Calculations on a recoiling O atom in SiO2 (α-quartz structure, bonded to 2 Si, 180-atom cell at 0 K, kicked along [-0.37 -0.63 1 -0.83], 23° from pointing at a bonded neighbour, on a line that passes 0.6 Å from the Si atom 1.5 Å ahead, one trajectory after a recoil of 35.7 eV) with r2SCAN (remark: not checked against measurements) yield an energy stored in the relaxed damage of 4.89 eV.

With r²SCAN ΔSCF on HSE06 geometries, we obtain for an O atom (bonded to 2 Si at 1.63 Å with an angle of 135°; 1.6 Å into the amorphous SiO2 from the Si/SiO2 interface at the channel's upper face) in a stack of (110) silicon with HfO2 over an interlayer of SiO2 (remark: atoms' shifts narrowly missed their lab check; one small model of the interface) a core-level O 1s binding-energy shift (relative to the mean line inside the amorphous SiO2 on the channel's upper face) of -0.57 eV.

With LAK + Boltzmann transport with a constant mean free path, we obtain for CsK2 (P63/mmc) (r2SCAN structure) (remark: the same calculation in r2SCAN missed its lab check) an ordinary weak-field Hall coefficient at 295 K (negative if electron-like) (field along a) of -6.95 ×10⁻¹⁰ m³/C, an ordinary weak-field Hall coefficient at 295 K (negative if electron-like) (field along c) of -0.113 ×10⁻¹⁰ m³/C and an ordinary weak-field Hall coefficient at 295 K (negative if electron-like) (averaged over directions) of -4.67 ×10⁻¹⁰ m³/C.

Calculations on the decomposition of surface-bound CH3CO to surface-bound CH3C and oxygen adatom on Mo(111) with rev-vdW-DF2 (remark: not checked against measurements) yield a reaction energy (each species adsorbed separately) of -1.35 eV.

Calculations on an O atom (bonded to 2 In and 2 Zn; 3.98 Å from the defect) at interstitial H (charge +1; as a hydroxyl; nearest metals Ga at 2.4 Å, Zn at 2.5 Å, Zn at 2.6 Å, In at 2.9 Å and Zn at 2.9 Å) in a-InGaZnO4 model prepared by cooling at 270 K/ps with LAK on r²SCAN geometries (remark: such values missed their lab check; a learned potential made the glass; includes a lasting rearrangement of the glass) yield a quadrupole coupling C_Q of ¹⁷O of 2.09 MHz.

Calculations on SiCl2I2 adsorbed on the Si-terminated TaSi2(10-12) surface with detailed balance with unit sticking on r²SCAN+rVV10//rev-vdW-DF2 (remark: the same calculation in rev-vdW-DF2 missed its lab check on binding energies) yield a log10 of the desorption rate constant in s⁻¹ (200 °C) of 11.7, a log10 of the desorption rate constant in s⁻¹ (300 °C) of 12.5 and a log10 of the desorption rate constant in s⁻¹ (400 °C) of 13.1.

With RPBE, we obtain for Nb5 cluster adsorbed on clean TiN(100) (before reaction with the surface) (remark: the same calculation in r2SCAN+rVV10 missed its lab check) an energy of the heaped or upright form less the flat-lying form of -0.13 eV.

With r²SCAN+rVV10, we obtain for V(NMe2)4 adsorbed on hydroxylated α-Al2O3(0001), with 15.3 bridging OH per nm² (coverage 0.73 per nm², intact) a deformation energy of the surface of 0.02 eV, a deformation energy of the adsorbate of 0.10 eV, an interaction energy of the deformed adsorbate and surface of -0.92 eV and a nonlocal dispersion term of the adsorption energy of -0.55 eV.

Calculations on the reaction Hf(OtBu)4 → C16H35HfO4* + H* (by C-H scission; Hf(OtBu)4 = tetrakis(tert-butoxo)hafnium) at a full inhibitor layer of ethanol (bound by EtOH → C2H5O* + ½ H2; 6.7 per nm²) on bare W(110) (1.48 nm² cell) with r²SCAN+rVV10 (remark: an unconfirmed saddle) yield a reacting C-H distance at the transition state of 1.89 Å, a reacting H-W distance at the transition state of 2.02 Å and a reacting C-W distance at the transition state of 3.34 Å.

With rev-vdW-DF2//r²SCAN+rVV10, we obtain for O3 on beta-Si3N4 (0001) having 6.0 OH/nm² plus 6.0 NH/nm² (0.67 intact molecules per nm²) (remark: not checked against measurements; the gap nearly closes, so it's sensitive to the cell and method; the surface is metastable, as it has a lower form) an adsorption energy (negative if bound) of -0.29 eV.

Calculations on an isolated pair of neutral Pd atoms (lowest electronic state found, the interaction energy over the bare nuclei's repulsion) with scalar-relativistic r²SCAN (remark: not checked against measurements) yield a screening function (2.4 Å apart) of -0.000118.

With RPBE//r²SCAN+rVV10, we obtain for the etch step *AlF + *NH + HCl(g) → *AlF-Cl + *NH-H (HCl splitting its H-Cl bond over AlF and NH) on AlN(10-10) surface passivated with one fluorine atom on every top-layer aluminum and one hydrogen atom on every top-layer nitrogen (lateral cell size: 0.93 nm²) (remark: not checked against measurements) an adsorption energy before reaction (negative if bound) of 0.01 eV and a reaction energy (from the separated reactants to the product) of 2.31 eV.